Calculated properties

RPBE//rev-vdW-DF2 predicts that CH3OH(ads) → CH3O(ads) + H(ads) on Ir(111) at a CH2CHCH2 precoverage of 2.9 nm⁻² (supercell area of 1.03 nm²) (remark: not checked against measurements) has a reaction energy (each species adsorbed separately) of 0.56 eV.
PBEsol on rescaled r2SCAN geometries gives a free-standing 0.39 nm thick (010) film of Cu3Al [Pmmn] (with the a axis shorter than b, 3 atomic layers, both faces Al/Cu-terminated) (remark: this method missed its lab check on elements' work functions) a work function of 4.25 eV.
r²SCAN predicts that diffusion of the pair of substitutional Ge and a vacancy on Al sites along the Σ3 (111)[1-10] symmetric tilt grain boundary in CsCl-type IrAl (remark: not checked against measurements) has a segregation energy from the same defect in bulk IrAl (negative if bound) of 0.52 eV.
r²SCAN gives interstitial H near the interface of ZrO2/SiO2 on Si(001) (0.7 Å into the amorphous SiO2 from interface 1, the upper (001) face of Si against SiO2, bonded to 2 Si at charge +1, bonded to 1 Zr at charge -1, Fermi level at the VBM of Si, against H2 molecules) (remark: one site in one model; its rebonding leaves an atom further out short of a bond; not checked against measurements) a formation energy (charge 0) of 1.22 eV.
HSE06 predicts that polar orthorhombic (Pca21) ZrO2 with Y on 3.12% of the cation sites and Cl on 1.56% of the anion sites (stress-free, one quasi-random Zr31YO63Cl cell, single domain, axis 1 the long one and 3 along the polarization as counted from fluorite) (remark: not checked against measurements) has a piezoelectric constant e33 of -1.50 C/m², a piezoelectric constant e31 of -2.12 C/m², a piezoelectric constant e32 of -1.84 C/m², a piezoelectric constant e15 of -0.37 C/m² and a piezoelectric constant e24 of 0.59 C/m².
dielectric-dependent range-separated hybrid r2SCAN predicts that substitutional Fe on the Zr site in freestanding 1T-ZrS2 monolayer (remark: such values missed their lab check) has a transition level above valence band (-1/-2) of 2.33 eV, a transition level below conduction band (-1/-2) of 0.52 eV, a transition level relative to the vacuum level (-1/-2) of -5.17 eV, a transition level above valence band (+1/-1) of 0.93 eV, a transition level below conduction band (+1/-1) of 1.92 eV and a transition level relative to the vacuum level (+1/-1) of -6.57 eV.
PBEsol gives InN [P63mc] (wurtzite-type, sheared along [1-100] on (0001) with the remaining stresses relaxed to zero) (remark: not checked against measurements) an engineering shear strain at the peak stress of 35 %.
r²SCAN predicts that interstitial Pd at the 90° Shockley partial in Ge [Fd-3m] (Burgers vector 1/6⟨112⟩, line along ⟨110⟩, glide plane (111), core structure: glide set, with the double-period reconstruction, one defect per 16.1 Å of line) (remark: this method missed its lab check in Si) has a binding energy to the dislocation (positive if they attract, Fermi level 0.02 eV above the valence band) of 0.87 eV and a binding energy to the dislocation (positive if they attract, Fermi level 0.24 eV above the valence band) of 0.87 eV.
r2SCAN on HSE06 geometries gives the magnesium–magnesium complex (Mg_Al–Mg_Al) in θ-Al2O3 [C2/m] (charge 0, spin 1, on the Al site with 6 O at a mean 1.93 Å and the Al site with 6 O at a mean 1.93 Å, about Ci symmetry, nucleus: Al with 6 O at 1.87 to 1.96 Å, 1.96 Å from the atom with the most spin, mean of 2 alike) (remark: the isotropic part lacks core polarization) an isotropic ²⁷Al hyperfine coupling a of -6.82 MHz and an axial ²⁷Al hyperfine coupling b (A∥ = a + 2b) of 0.33 MHz.
r2SCAN ΔSCF predicts that a Zn atom (neighbours O at 1.92, 1.97, 2.00 and 2.20 Å; nearest metal Ga at 2.89 Å; 2.12 Å from the defect) at an O vacancy (charge +2; the missing O was bonded to 2 Ga and 1 Zn; nearest metals Ga at 1.9 Å, Zn at 2.1 Å, Ga at 2.6 Å, Ga at 3.2 Å and Zn at 3.3 Å) in a-InGaZnO (In:Ga:Zn = 1:3:2) (remark: not checked against measurements; a learned potential made the glass; without the cell's charged background, about 0.2 eV higher per unit of positive charge) has a core-level Zn 2p binding-energy shift (relative to its element's mean in the defect-free film) of 0.77 eV.
HISS gives interstitial F in bixbyite In2O3 [Ia-3] (net spin 2 μB at charge +1 and 1 μB at charge 0) (remark: the same atoms are lower as another defect) a mass-weighted displacement ΔQ between the charge states (+1/0) of 3.38 amu^½ Å and a largest displacement of an atom between the charge states (+1/0) of 0.20 Å.
DD-PBE0 on HSE06 geometries gives a phosphorus atom occupying a silicon lattice site (P_Si) in ZrSiO4 [I41/amd] (charge -2, spin 1/2, about C1 symmetry, nucleus: P with 3 O at 1.65 to 1.83 Å and 1 Si at 2.45 Å, part of the defect and with the most spin) (remark: this charge is never the stable one) a net spin on the atom (in its Voronoi cell) of 0.495 electrons.
RPBE at r2SCAN's lattice gives the boron–magnesium complex (B_Si–Mg_Si) in 4H-SiC (4H polytype, charge 0, C1 symmetry, local vibrational mode: the 3rd highest of 3, mostly of atoms other than the defect's B, in a phonon gap) (remark: its lab check passed, but had no case like this; the ground state's spin is unsure) a harmonic wavenumber of 660 cm-1.
r2SCAN on HSE06 geometries gives Na on Mg's site next to Na on Mg's site in MgO [Fm-3m] (charge -1, spin 1/2, about C2v symmetry, nucleus: Na with 6 O at 2.21 to 2.30 Å, part of the defect, 2.3 Å from the atom with the most spin, mean of 2 alike) (remark: HSE06, which gave the structure, may spread the hole too far) a quadrupole coupling eQVzz/h of ²³Na of 2.30 MHz and a net spin on the atom (in its Voronoi cell) of 0.002 electrons.
r2SCAN+rVV10 predicts that the Pt(111)/wz-Al0.67Sc0.33N(0001)/Pt(111) heterostructure under short-circuit conditions (8 cation planes thick, ordered alloy with zigzag chains of the rarer cation, fcc Pt strained to fit the film, abrupt single-domain model, polarized from bottom to top, with one N vacancy in the outermost layer at the top interface, one per 55 Å², neutral cell, planes counted from the interface that the polarization points away from) (remark: not checked against measurements) has a defect-induced band shift relative to the Fermi level in cation plane 7 of -0.64 eV and a defect-induced band shift relative to the Fermi level in cation plane 8 of -0.57 eV.
r²SCAN gives a phosphorus atom occupying an oxygen lattice site (P_O) in rhombohedral BaTiO3 a Bader charge of the P atom (defect charge +7) of 3.83 e, a Bader charge of the P atom (defect charge +5) of 2.68 e, a Bader charge of the P atom (defect charge +3) of 1.15 e and a Bader charge of the P atom (defect charge -1) of -1.20 e.